non-crystalline In-Zn oxide of metal composition In:Zn = 1:5, Zn atom (bonded to 4 O; 3.51 Å from the defect) at an O vacancy (charge 0; the missing O was bonded to 1 In and 3 Zn; nearest metals Zn at 1.5 Å, Zn at 2.0 Å, Zn at 2.4 Å, In at 2.5 Å and Zn at 3.1 Å) | r2SCAN meta-GGA (remark: such values missed their lab check; a learned potential made the glass) | nuclear quadrupole coupling constant C_Q of ⁶⁷Zn: -9.2 MHz | asymmetry parameter of the nuclear quadrupole interaction: 0.63